Computed values

[DFT (PBEsol)] tetragonal (P42/nmc) HfO2 with Ce on 12.5% of the cation sites, clamped to the polar phase's (111) plane at -2% biaxial strain, in its own lowest orientation, one quasi-random Hf28Ce4O64 cell (remark: the same calculation in r2SCAN+rVV10 missed its lab check; the tetragonal cell is distorted, and is tetragonal only on average): average clamped static dielectric constant = 26.4, out-of-plane static permittivity at fixed strain, fourfold axis about 55° from the film normal = 22.8, smallest eigenvalue of the static ε_r tensor at zero strain change = 19.0, intermediate principal static dielectric constant (strain-clamped) = 26.1, largest eigenvalue of the static dielectric tensor at fixed strain = 34.0
[DFT-LDA] t-phase HfO2 (P42/nmc) doped with 12.5% Al (cation-site basis) and 6.25% F (anion-site basis), fully relaxed, single Hf28Al4O60F4 SQS (remark: the same calculation in r2SCAN+rVV10 missed its lab check; the tetragonal cell is distorted, and is tetragonal only on average; the cell is held, and may deform if free; functionals disagree widely): average clamped static dielectric constant = 30.6, smallest eigenvalue of the static ε_r tensor at zero strain change = 18.6, intermediate principal static dielectric constant (strain-clamped) = 35.9, largest eigenvalue of the static dielectric tensor at fixed strain = 37.4
[r2SCAN+rVV10] Pca2₁ ZrO2 with 12.5% Cr on cation sites, compensated by vacancies on 3.12% of O sites, fully relaxed, single Zr28Cr4O62 SQS: average clamped static dielectric constant = 24.6, κ along the long axis a (static, fixed strain) = 21.4, constant-strain static dielectric constant, b-axis component = 24.8, ε_cc(0) at fixed strain, c being the polar axis = 27.6
[DFT-LDA] La,Mo-codoped polar orthorhombic HfO2 (Pca2₁) with 6.25% La and 3.12% Mo on the cation sites, fully relaxed, single Hf29La2MoO64 SQS: average clamped static dielectric constant = 23.6, κ along the long axis a (static, fixed strain) = 20.8, constant-strain static dielectric constant, b-axis component = 26.4, ε_cc(0) at fixed strain, c being the polar axis = 23.7
[DFT (PBEsol)] polar orthorhombic (Pca21) HfO2 with Y on 12.5% of the cation sites and compensating vacancies on 3.12% of the O sites, with the dopants filling adjacent cation planes in turn, normal to the polar phase's c axis, stress-free, Hf28Y4O62 cell (remark: a more distorted form of the stress-free polar phase is lower): average clamped static dielectric constant = 22.5, κ along the long axis a (static, fixed strain) = 19.9, constant-strain static dielectric constant, b-axis component = 23.6, ε_cc(0) at fixed strain, c being the polar axis = 24.0
[r2SCAN+rVV10] ZrO2, tetragonal, S.G. P42/nmc, cation sites 3.12% Lu and 3.12% Nb, fully relaxed, single Zr30LuNbO64 SQS (remark: this method missed its lab check): average clamped static dielectric constant = 48.4, smallest eigenvalue of the static ε_r tensor at zero strain change = 18.7, intermediate principal static dielectric constant (strain-clamped) = 61.6, largest eigenvalue of the static dielectric tensor at fixed strain = 64.9
[DFT (PBEsol)] anatase TiO2 co-doped with 2 Sc and 1 W on Ti sites per 8 formula units, lowest-energy arrangement identified, zero stress, space group P1, ideal anatase setting with a ≤ b, monodomain, clamped (constant-strain) response at 0 K (remark: the same calculation in r2SCAN+rVV10 missed its lab check; functionals disagree over twofold along one direction; functionals disagree on whether it's polar; the cell is polar, so this may be a frozen ferroelectric's response): directionally averaged static relative permittivity ε_r = 74.4, static relative permittivity along the a axis = 115, zero-frequency dielectric constant for E ∥ b = 84.8, zero-frequency relative permittivity for E ∥ c = 23.5
[r2SCAN meta-GGA] Pca2₁ Hf0.5Zr0.5O2 with 18.8% La on cation sites, compensated by vacancies on 4.69% of O sites, fully relaxed, single Hf13Zr13La6O61 SQS (remark: the polar phase is strongly distorted): average clamped static dielectric constant = 26.5, κ along the long axis a (static, fixed strain) = 25.5, constant-strain static dielectric constant, b-axis component = 25.7, ε_cc(0) at fixed strain, c being the polar axis = 28.4
[DFT (PBEsol)] MgO in the B1 (NaCl) phase, (001) epilayer, biaxial strain +1%, SG I4/mmm, pseudocubic a ≤ b, single domain, T = 0 K, const. strain (remark: not checked against measurements; r2SCAN+rVV10 misses the rise in permittivity seen in real (Be,Mg)O films): directionally averaged static relative permittivity ε_r = 10.7, out-of-plane ε(0) = 9.23, static relative permittivity along the a axis = 11.4, zero-frequency dielectric constant for E ∥ b = 11.4, zero-frequency relative permittivity for E ∥ c = 9.23
[r2SCAN+rVV10] charge-compensated La-doped tetragonal Hf0.5Zr0.5O2 (P42/nmc) with La on 12.5% of cation sites and vacancies on 3.12% of O sites, lattice-matched to the polar phase's (111) plane under +2% biaxial strain, own minimum-energy orientation, cation disorder from a single Hf14Zr14La4O62 SQS (remark: this method missed its lab check; the tetragonal cell is distorted, and is tetragonal only on average): average clamped static dielectric constant = 35.9, out-of-plane static permittivity at fixed strain, fourfold axis about 55° from the film normal = 29.4, smallest eigenvalue of the static ε_r tensor at zero strain change = 27.5, intermediate principal static dielectric constant (strain-clamped) = 34.5, largest eigenvalue of the static dielectric tensor at fixed strain = 45.6
[DFT (PBEsol)] Ba-substituted m-phase ZrO2 (P21/c) with a Ba cation fraction of 3.12% and a compensating O-vacancy fraction of 1.56%, lattice-matched to the polar phase's (001) plane under +3% biaxial strain, own minimum-energy orientation, cation disorder from a single Zr31BaO63 SQS (remark: not checked against measurements): average clamped static dielectric constant = 21.5, clamped static ε_⊥ with the long axis and the twofold axis in-plane = 23.3, orientationally averaged ε_∞ = 5.25, smallest eigenvalue of the static ε_r tensor at zero strain change = 18.4, intermediate principal static dielectric constant (strain-clamped) = 22.6, largest eigenvalue of the static dielectric tensor at fixed strain = 23.4
[DFT (PBEsol)] tin-doped HfO2 in the polar Pca2_1 phase, Sn on 6.25% of cation sites, (111) film, in-plane biaxial strain 0%, a single quasi-random Hf30Sn2O64 configuration (remark: not checked against measurements): average clamped static dielectric constant = 22.2, static relative permittivity ε_r along the film normal at constant strain = 21.9, orientationally averaged ε_∞ = 5.14, κ along the long axis a (static, fixed strain) = 19.6, constant-strain static dielectric constant, b-axis component = 24.2, ε_cc(0) at fixed strain, c being the polar axis = 22.7
[r2SCAN+rVV10 with PBEsol's Born charges and ε∞] rutile TiO2 with 1 Al for Ti and 1 Ta for Ti in 8 formula units, lowest arrangement found, (001) film at 0% biaxial strain, space group Cm, the ideal rutile cell's axes a ≤ b, single domain at 0 K and fixed strain (remark: this method missed its lab check; the cell is polar, so this may be a frozen ferroelectric's response; undoped rutile TiO2 comes out much too soft): directionally averaged static relative permittivity ε_r = 107, out-of-plane ε(0) = 91.4, static relative permittivity along the a axis = 114, zero-frequency dielectric constant for E ∥ b = 114, zero-frequency relative permittivity for E ∥ c = 91.4
[r2SCAN meta-GGA] Pca21-phase HfO2 doped with 3.12% La and 3.12% Sc (cation-site basis) and containing 1.56% compensating O vacancies (O-site basis), fully relaxed, single Hf30LaScO63 SQS: average clamped static dielectric constant = 22.1, κ along the long axis a (static, fixed strain) = 19.9, constant-strain static dielectric constant, b-axis component = 23.3, ε_cc(0) at fixed strain, c being the polar axis = 23.2
[r2SCAN+rVV10] polar orthorhombic (Pca21) Hf0.5Zr0.5O2 with La on 6.25% of the cation sites and compensating vacancies on 1.56% of the O sites, (001) film at -3% biaxial strain, one quasi-random Hf15Zr15La2O63 cell (remark: not checked against measurements): average clamped static dielectric constant = 22.2, static relative permittivity ε_r along the film normal at constant strain = 25.3, orientationally averaged ε_∞ = 4.90, κ along the long axis a (static, fixed strain) = 19.3, constant-strain static dielectric constant, b-axis component = 22.1, ε_cc(0) at fixed strain, c being the polar axis = 25.3
[DFT-LDA] titanium-doped ZrO2 in the polar Pca2_1 phase, Ti on 6.25% of cation sites, (111) film, in-plane biaxial strain -3%, a single quasi-random Zr30Ti2O64 configuration (remark: not checked against measurements): average clamped static dielectric constant = 24.6, static relative permittivity ε_r along the film normal at constant strain = 26.5, orientationally averaged ε_∞ = 5.66, κ along the long axis a (static, fixed strain) = 21.0, constant-strain static dielectric constant, b-axis component = 25.8, ε_cc(0) at fixed strain, c being the polar axis = 27.0